1. α-cristobalite SiO2(101) with a single-silanol surface concentration of 4.9 × 10¹⁴ cm⁻², reaction O-SiHCl2* + H → O-SiCl2* + H2 (hydrogen abstraction by a radical; following O-H* + SiHCl3 → O-SiHCl2* + HCl; the grafted Si is bonded to one O of the surface), 1.63 nm² cell: HSE06-D3(BJ)//r2SCAN+rVV10 with a ωB97M-V cluster correction (remark: not checked against measurements) activation energy Ea measured from the adsorbed state 0.18 eV, ΔETS (vs. separated reactants) 0.21 eV, activation barrier for the reverse reaction, starting from the adsorbed products 0.70 eV, maximum rise in energy from any state to a later one on the full reaction and desorption profile 0.21 eV
2. H-passivated Si(100)-(2×1), each dimer atom bonded to one H, reaction Si-H* + Hf(NEtMe)4 → Si-NEtMe* + HfH(NEtMe)3 (ligand's swap with surface hydrogen), 1.18 nm² cell: rev-vdW-DF2//r2SCAN+rVV10 (remark: not checked against measurements; crowded by its periodic images) Ea from the adsorbed state 0.92 eV, energy of the transition state above the separated reactants 0.11 eV, Ea,rev (from adsorbed products) 0.48 eV
3. H-covered Si(001)-2×1, with one Ge atom just under the site, reaction PH3(g) + H* → PH2* + H2(g) (exchange with a surface group; the two bonds swap partners) at a surface Si atom, 2.36 nm² cell: HSE06-D3(BJ)//r2SCAN+rVV10 (remark: not checked against measurements) Ea from the adsorbed state 2.14 eV, energy of the transition state above the separated reactants 1.82 eV, Ea,rev (from adsorbed products) 2.24 eV, maximum uphill energy along the full pathway through desorption, from any state to any later one 2.14 eV